Calculated properties

| Compound | Symmetry | System | Functional | E_sol(Sn_Y) [eV] | Enthalpy of solution of Sn substituting for Y at the solubility limit [eV] | Volume change per Sn atom substituting for Y [Å^3] | Sn–vacancy binding energy for Sn on the Y site [eV] |
|---|---|---|---|---|---|---|---|
| YGa2 | P6/mmm | dilute Sn solute | r2SCAN | 1.38 | 1.38 | 6.8 | 0.32 |